First-principles data

Formula	Symmetry	System	Method	Remark	Result
zinc-blende GaP	F-43m, cubic	Mg_Ga-V_P pair, charge 0	r2SCAN	such values missed their lab check, which had only other elements; one k-point can split like atoms by about 0.3 eV	average change in gallium 2p binding energy from its perfect-crystal value for 2 atoms 2.6 Å from the defect center (initial-state approximation) 0.59 eV; initial-state P 2p core-level binding-energy shift relative to the perfect crystal (single atom 3.1 Å from the defect center, lower value of the 2 inequivalent sites at that distance) -0.64 eV; P 2p BE(defective) − BE(pristine), initial state only, 2-atom mean for the higher-valued of 2 kinds of site at 3.1 Å from the defect centre -0.54 eV; initial-state chemical shift of the gallium 2p binding energy for one atom 3.1 Å from the centre of the defect, referenced to the perfect lattice 0.82 eV; phosphorus 2p initial-state chemical shift in binding energy, referenced to the perfect lattice and averaged over the 2 atoms in the lower-valued of 2 distinct sets lying 3.9 Å from the centre of the defect 0.01 eV; P 2p BE(defective) − BE(pristine), initial state only, 2-atom mean for the higher-valued of 2 kinds of site at 3.9 Å from the defect centre 0.11 eV
α-cristobalite SiO2(101) surface with a single-silanol density of 4.9 nm⁻²	-	reaction O-V(C5H5)* + H2O → O-V(OH)* + CpH (co-reactant's ligand exchange; following O-H* + VCp2 → O-V(C5H5)* + CpH; the grafted V is bonded to one O and one OH of the surface), 1.63 nm² cell	HSE06-D3(BJ)//r2SCAN+rVV10	not checked against measurements	energy of adsorption before reaction, with negative values for bound states -0.83 eV; reaction energy after desorption of the gaseous product, relative to the separated reactants 0.98 eV; reaction energy for the lowest-energy site found, between separated reactants and separated products 0.92 eV; energy change from separated reactants to products still adsorbed on the surface -0.02 eV; energy of desorption of the gaseous product 1.00 eV
amorphous oxide with a metal composition of In:Ga:Zn = 2:3:1	-	In atom (bonded to 5 O; 3.38 Å from the defect) at interstitial H (charge +1; as a hydroxyl; nearest metals Zn at 2.5 Å, In at 2.7 Å, Zn at 2.7 Å, In at 2.8 Å and Ga at 3.1 Å)	r2SCAN	not checked against measurements; a learned potential made the glass; includes a lasting rearrangement of the glass; without the cell's charged background, about 0.2 eV higher per unit of positive charge; with the core hole its sign may differ	In 1s binding energy shift in the initial-state approximation, relative to the In mean in the pristine film -0.13 eV; In 1s BE shift (initial state only, same atom, defective minus pristine) 0.06 eV
m-HfO2(-111) carrying 2.3 terminal OH/nm², 2.3 bridging OH/nm² and 2.3 H2O/nm²	-	reaction O-H* + AlMe2(OiPr) → O-AlMe(OiPr)* + CH4 (first ligand exchange), 1.31 nm² cell	ωB97M-V//r2SCAN+rVV10	not checked against measurements	reaction energy after desorption of the gaseous product, relative to the separated reactants -4.05 eV; reaction energy for the lowest-energy site found, between separated reactants and separated products -4.11 eV; energy change from separated reactants to products still adsorbed on the surface -4.31 eV; energy of desorption of the gaseous product 0.27 eV
beta-Ga2O3	C2/m	Ca on Ga's site next to a vacancy of Ga, on the Ga site with 4 O neighbours at a mean 1.84 Å and the Ga site with 6 O neighbours at a mean 2.00 Å, net spin 0 μB at charge -2 and 1 μB at charge -3, in a metastable form at charge -2	HISS	one charge is never the lowest (negative U); may be a broken-symmetry spin state; the pair isn't bound at some charges; an unsure charge correction; the carrier's state changes on the way, so the curve is extrapolated; such barriers missed their lab check, and real ones can be far lower	nonradiative electron capture barrier in the Marcus approximation, charge state -2 before capture 0.45 eV
RhAl	Pm-3m, cubic	Br_i diffusion, under 1 bar each of HBr and H2, as if the solution stayed dilute and no compound formed	r2SCAN + harmonic transition-state theory	not checked against measurements; the small cell strains the interstitial, raising its energy; the small cell strains the saddle, raising its energy	log₁₀ of the permeability Φ (atoms m⁻¹ s⁻¹) at 100 °C -128.2; log₁₀ of the permeability Φ (atoms m⁻¹ s⁻¹) at 400 °C -63.5; log₁₀ of the permeability Φ (atoms m⁻¹ s⁻¹) at 800 °C -33.4
Al(CH3CH(CH2)CH3)2(hfac) adsorbed on Al/Cu-terminated θ-CuAl2(101)	-	hfac: hexafluoroacetylacetonate	rev-vdW-DF2	the surface itself rearranges	r_max(C–F), adsorbate-internal bonds 1.37 Å
amorphous InGaZnO4 (cooled at 3 K/ps)	-	O atom (neighbours Ga at 1.85 Å (which has 4 O), Ga at 1.90 Å (3 O), In at 2.16 Å (5 O); 2.93 Å from the defect) at an O vacancy (charge 0; the missing O was bonded to 1 In, 1 Ga and 1 Zn; nearest metals Ga at 1.6 Å, Zn at 1.6 Å, In at 1.9 Å, Ga at 3.5 Å and Ga at 3.6 Å)	HSE06 on r2SCAN geometries	such values missed their lab check; a learned potential made the glass	oxygen-17 quadrupolar coupling C_Q 5.84 MHz; electric-field-gradient (EFG) asymmetry η 0.53